Computed values

r²SCAN+rVV10 predicts that a surface N atom (bonded to 2 H and Al, and to Si of the adsorbate; donating an H bond to N; 0.2 Å above the adsorbate-free surface's top heavy atom; one of 2 alike) beside intact adsorbed SiH2Cl2 on (NH2 + H)/AlN(10-10) (one Al-NH2 bond per top Al, one N-H bond per top N) (surface coverage 1.08 nm⁻²) (remark: partly dissociated, with a bond stretched by over 18%) has a bond distance R(N–H) of 1.02 Å, a bond distance R(N–Al) of 1.92 Å, a N–Si bond length to the adsorbate of 1.92 Å and a hydrogen-bond distance from the donated H to the N acceptor of 2.34 Å.